According to RPBE on rescaled r²SCAN geometries, a freestanding (101) thin film (t = 3.09 nm) of Os2Al3 [I4/mmm] (51 atomic layers, symmetric Al termination, as-cut d12 = 0.59 Å to the subsurface Al layer) (remark: not checked against measurements) has a formation energy per atom relative to the bulk compound at 0 K (chemical potential of excess atoms taken from aluminum metal) of 0.088 eV per atom and a 0 K surface excess energy per nominal area with a metallic Al reservoir for off-stoichiometric atoms of 1.57 J/m2. According to PBEsol on rescaled r²SCAN geometries, a free-standing 1.01 nm diameter [0001] nanowire of NbSi2 [P6222] (36 atoms per repeat, as Nb12Si24) (remark: not checked against measurements; partly reconstructed from the ideal cut) has an energy ΔE above the bulk crystalline phase (T = 0 K) of 0.857 eV per atom and a surface excess energy based on nominal area at 0 K of 2.39 J/m2. According to RPBE on rescaled r²SCAN geometries, a freestanding (110) thin film (t = 1.43 nm) of ScAl [Pm-3m] (6-atomic-layer-thick film) (remark: not checked against measurements) has an energy ΔE above the bulk crystalline phase (T = 0 K) of 0.196 eV per atom and a surface excess energy based on nominal area at 0 K of 1.15 J/m2. At the RPBE on rescaled r²SCAN geometries level, a freestanding 1.15-nm-diameter nanowire oriented along the [2-1-10] direction of ditantalum nitride [P-3m1] (modeled as a periodic Ta16N8 cell of 24 atoms) (remark: not checked against measurements) shows an energy ΔE above the bulk crystalline phase (T = 0 K) of 0.803 eV per atom and a surface excess energy based on nominal area at 0 K of 2.72 J/m2. At the PBEsol on rescaled r²SCAN geometries level, a freestanding (112) thin film (t = 1.41 nm) of Al3Hf [I4/mmm] (D0_22 structure, 6 atomic layers thick) (remark: not checked against measurements) shows an energy ΔE above the bulk crystalline phase (T = 0 K) of 0.256 eV per atom and a surface excess energy based on nominal area at 0 K of 1.70 J/m2. At the RPBE on rescaled r²SCAN geometries level, a freestanding 0.92-nm-diameter nanowire oriented along the [100] direction of Ru2Al3 [I4/mmm] (modeled as a periodic Al9Ru6 cell of 15 atoms) (remark: not checked against measurements) shows an energy ΔE above the bulk crystalline phase (T = 0 K) of 0.822 eV per atom and a surface excess energy based on nominal area at 0 K of 2.18 J/m2.